r2SCAN run on Ru2LaCaGe2 in Pmma, no. 51, (001) surface plane finished: vacuum work function = 2.2 eV
r2SCAN run on RhNaSi2O6 in C2/c, no. 15 finished: shear modulus of elasticity = 71.6 GPa, Young modulus = 183 GPa
r2SCAN run on Ga3ZnLiAs4 in P-42m, no. 111 finished: mass per unit volume = 5.13 g cm⁻³, formation energy ΔEcp relative to the most competing phases = 53 meV per atom, energy of cohesion = 3.02 eV per atom
r²SCAN+rVV10 run on marcasite-type RuSb2 in Pnnm finished: magnetic moment per atom = 0.0 μB/atom